r2SCAN on HSE06 geometries run on monoclinic zirconium dioxide, point defect Cu_Zr, charge -2, spin 1/2, about C1 symmetry, nucleus: Zr with 7 O at 1.99 to 2.29 Å, 3.75 Å from the atom with the most spin (remark: hardly checked against measurements for such a metal; the isotropic part is numerically unsure by about 3 MHz; the isotropic part lacks core polarization; in a test radical the isotropic part was over 25% off the all-electron value) finished: ⁹¹Zr Fermi contact term A_iso = -5.08 MHz